Computed values

Formula; Symmetry; Method; Vzz at the Au nucleus [×10²¹ V/m²]; EFG asymmetry (Au); Au quadrupolar coupling magnitude [MHz]; Highest Au NQR frequency [MHz]
Au₂Zr₂Mg; P4/mbm, #127; DFT-r2SCAN; 17.6; 0.51; 233; 122